{"formula": "P21/c HfO2 with 6.25% of the cations replaced by In, charge-balanced by O vacancies at 1.56% site concentration", "case": "0% biaxial strain relative to the polar phase's (111) plane, lowest-energy orientation for this phase, one Hf30In2O63 SQS cell", "xc": "r2SCAN+rVV10", "remark": "the monoclinic phase is strongly distorted", "average Born effective charge of In [e]": 3.49, "average Born effective charge of Hf [e]": 5.17, "average Born effective charge of O [e]": -2.57}